First-principles data

- Si-OH/Ge-H-terminated Si0.5Ge0.5(100), every dimer having OH on its Si and H on its Ge, on alternate sides of the row, reaction O-H* + MoF6 → O-MoF5* + HF, 1.22 nm² of surface per supercell: rev-vdW-DF2//r2SCAN+rVV10 (remark: r2SCAN+rVV10 missed its lab check on barriers; an electron probably moves on adsorption; one random arrangement of the alloy) activation barrier relative to the adsorbed state 0.63 eV
- a-HfO2 with an OH site density of 6.7 sites/nm², reaction O-H* + Mo(NtBu)2(NMe2)2 → O-Mo(NtBu)(NHtBu)(NMe2)2* (Mo(NtBu)2(NMe2)2 = bis(tert-butylimido)bis(dimethylamido)molybdenum), 2.39 nm² supercell, gas pressure 10 Pa: transition-state theory on r2SCAN+rVV10 (remark: this method missed its lab check on sticking probabilities; one patch of a glass that a learned potential made; with estimated vibrations) log10 of the first-order pre-exponential factor for reaction of the adsorbed species in s⁻¹ at 250 °C 12.9, log10 of the surface reaction rate constant relative to the adsorbed state, k in s⁻¹, T = 250 °C 10.5
- bare Ru(0001), reaction [C4H9S]* + Ru(acac)3 → acac* + [C4H9S]Ru(acac)2 (Ru(acac)3 = tris(acetylacetonato)ruthenium) at a full inhibitor layer of butanethiol (bound by BuSH → C4H9S* + ½ H2; 5.7 per nm²), 1.57 nm² cell, gas at 10 Pa: transition-state theory on optB88-vdW//r2SCAN+rVV10 (remark: not checked against measurements; a surface atom is drawn up, over an unknown barrier; an inhibitor lifts off the surface, over an unknown barrier; from a constrained structure, not a true saddle; includes a rearrangement of the surface; its electronic state is in doubt; the top may be a constrained point on the way into the layer; with estimated vibrations) log10 of the surface reaction rate constant relative to the adsorbed state, k in s⁻¹, T = 250 °C -58.3
- a-SiO2 with an OH site density of 4.1 sites/nm², reaction Ru(PhEt)(Et-chd) → Ru(PhEt)* + Et-chd (Ru(PhEt)(Et-chd) = (1-ethyl-1,4-cyclohexadiene)(ethylbenzene)ruthenium) at a full inhibitor layer of (dimethylamino)trimethylsilane (bound by SiMe3(NMe2) + H* → SiC3H9* + C2H7N; 2.8 per nm²), 1.45 nm² supercell, gas pressure 10 Pa: transition-state theory on HSE06-D3(BJ)//r2SCAN+rVV10 (remark: not checked against measurements; a higher saddle may lie on the way; from a constrained structure, not a true saddle; one patch of a glass that a learned potential made; the constraint may raise the top; the slab has a lower form; the true top may be higher; with estimated vibrations) log10 of the reactive sticking coefficient at 250 °C -37.5